Computed values

a-SiO2 with 4.1 OH/nm², reaction O-H* + (O)2Hf(C5H5)(NMe2)* → (O)3Hf(C5H5)* + HNMe2 (later ligand exchange; following O-H* + HfCp(NMe2)3 → O-Hf(C5H5)(NMe2)2* + HNMe2 and then O-H* + O-Hf(C5H5)(NMe2)2* → (O)2Hf(C5H5)(NMe2)* + HNMe2; the grafted Hf is bonded to two O of the surface), 1.45 nm² slab cell by r2SCAN+rVV10 (remark: may be largely strain; one patch of a glass that a learned potential made) → new Hf-O bond length in the product 1.99 Å
hydroxylated m-HfO2(-111) with 2.3 terminal and 2.3 bridging OH groups per nm², reaction (O)2HfCl2* + H2O → (O)2HfCl(OH)* + HCl (co-reactant's ligand exchange; following O-H* + HfCl4 → O-HfCl3* + HCl and then O-H* + O-HfCl3* → (O)2HfCl2* + HCl; the grafted Hf is bonded to two O of the surface), 1.31 nm² slab cell by r2SCAN+rVV10 (remark: the reference surface relaxed to a lower form) → new Hf-O bond length in the product 1.92 Å